Computed values

amorphous Ta2O5 surface bearing 4.7 OH groups per nm², reaction Mo(cht)(CO)3 → Mo(cht)(CO)2* + CO (Mo(cht)(CO)3 = tricarbonyl(cycloheptatriene)molybdenum), slab cell with a surface area of 1.27 nm²
functional: r2SCAN+rVV10
remark: one patch of a glass that a learned potential made; other bonds change too; the slab has a lower form
length of the new Mo-O bond in the product: 2.23 Å

B2H6 on hydroxylated wz-ZnO(10-10) (3.0 terminal OH, 3.0 bridging OH, 3.0 H2O per nm²), undissociated, 0.75 molecules/nm²
functional: HSE06-D3//r2SCAN+rVV10
remark: not checked against measurements; at best metastable, as a reacted form is lower in r2SCAN+rVV10
ΔE_ads (negative means binding): -0.34 eV

SrTiO3 perovskite, pseudomorphic (111) film on BaSnO3, Cc symmetry
functional: HSE06 on r2SCAN+rVV10 geometries
remark: not checked against measurements
computed energy band gap: 3.98 eV

RhI3(ads) on RhAl(110) with Al/Rh termination
functional: rev-vdW-DF2
remark: this method missed its lab check; some starts fell apart, so it may be short-lived
binding energy to the surface (negative if bound): -6.22 eV
formation energy w.r.t. Rh(s) + HI(g) + H2(g): -5.13 eV

the reaction CH2CCHCCH2* → CH2CCHCCH* + H* on Ni/Si-terminated NiSi(111)
functional: optB88-vdW//rev-vdW-DF2
remark: not checked against measurements
reaction energy with each species adsorbed separately: -0.24 eV

a-In–Ga–Zn–O with cation ratio In:Ga:Zn = 5:1:3, O atom (bonded to 2 In and 2 Zn; 3.97 Å from the defect) at interstitial H (charge +1; as a hydroxyl; nearest metals Ga at 2.4 Å, Zn at 2.5 Å, Zn at 2.6 Å, Zn at 3.1 Å and Ga at 3.2 Å)
functional: HSE06 on r2SCAN geometries
remark: such values missed their lab check; a learned potential made the glass; includes a lasting rearrangement of the glass
nuclear quadrupole coupling constant C_Q of ¹⁷O: 1.88 MHz

amorphous SiO2 with 4.1 OH per nm², reaction [C4H9O3P]H* + Mo(NtBu)2(NMe2)2 → [C4H9O3P]Mo(NtBu)2(NMe2)* + HNMe2 (Mo(NtBu)2(NMe2)2 = bis(tert-butylimido)bis(dimethylamido)molybdenum) at a full inhibitor layer of butylphosphonic acid (bound by BuPO3H2 + OH* → PC4H10O3* + H2O; 3.4 per nm²), less one molecule per cell,, 1.45 nm² cell, gas at 10 Pa
functional: transition-state theory on rev-vdW-DF2//r2SCAN+rVV10
remark: not checked against measurements; a chelated product may be lower; a lower path may exist; from a constrained structure, not a true saddle; one patch of a glass that a learned potential made; the slab has a lower form; the top may be a constrained point on the way into the layer; with estimated vibrations
log10 of the net turnover frequency in s⁻¹ at 150 °C, neglecting competing reactions: -3.1
log10 of the net turnover frequency in s⁻¹ at 250 °C, neglecting competing reactions: -4.0
log10 of the net turnover frequency in s⁻¹ at 350 °C, neglecting competing reactions: -4.7

monoclinic (P21/c) ZrO2 with Y on 6.25% of the cation sites and compensating vacancies on 1.56% of the O sites, clamped to the polar phase's (111) plane at +3% biaxial strain, in its own lowest orientation, one quasi-random Zr30Y2O63 cell
functional: r2SCAN+rVV10
mass density ρ: 5.851 g/cm^3
ω_eff of the polar phonons: 333 1/cm

amorphous Al2O3 with 7.2 OH per nm², MoO2Cl2 adsorbed on a full inhibitor layer of iodoethane (bound by EtI + H* → C2H5* + HI; 4.5 per nm²), less one molecule per cell,, 1.11 nm² cell
functional: transition-state theory on rev-vdW-DF2//r2SCAN+rVV10
remark: not checked against measurements; one patch of a glass that a learned potential made; the slab has a lower form; with estimated vibrations
Ea(molecular desorption, 400 °C) in the Arrhenius rate law: 0.82 eV
log10 of the rate constant for non-dissociative desorption in s⁻¹ at 250 °C: 9.9
log10 of the rate constant for non-dissociative desorption in s⁻¹ at 400 °C: 11.6
log10 of the rate constant for non-dissociative desorption in s⁻¹ at 550 °C: 12.8

amorphous InGaZnO4 (cooled at 3 K/ps), O atom (bonded to 1 Ga and 3 Zn; 3.21 Å from the defect) at an O vacancy (charge 0; the missing O was bonded to 2 In, 1 Ga and 1 Zn; nearest metals Ga at 1.5 Å, Zn at 1.8 Å, In at 2.0 Å, In at 2.5 Å and Zn at 3.3 Å)
functional: HSE06 on r2SCAN geometries
remark: such values missed their lab check; a learned potential made the glass
nuclear quadrupole coupling constant C_Q of ¹⁷O: 2.78 MHz

bare Ru(0001) surface, C atom (in C4H11OSi; bonded to 3 H and C) of reacted SiMe3(OEt) (split into C4H11OSi (on Ru) and CH3 (on Ru)), coverage = 0.99/nm2
functional: r2SCAN on r2SCAN+rVV10 geometries
remark: other products may be lower
ground-state QTAIM charge of C: -0.01 e

amorphous oxide of In and Ga in the atomic ratio 1:5, Ga atom (neighbours O at 1.86, 1.89 and 1.89 Å; nearest metal Ga at 2.80 Å; 1.6 Å from the defect) with the most spin in its sphere at an O vacancy (charge +1; the missing O was bonded to 3 Ga; nearest metals Ga at 1.6 Å, Ga at 1.8 Å, Ga at 2.1 Å, Ga at 3.2 Å and Ga at 3.9 Å)
functional: LAK on r2SCAN geometries
remark: a learned potential made the glass; this form is never the stable one in HSE06
s-orbital spin population in the atom's PAW sphere: 0.083 electrons
p component of the local spin magnetization in the PAW sphere: 0.096 electrons
d spin density integrated over the atom's PAW sphere: 0.012 electrons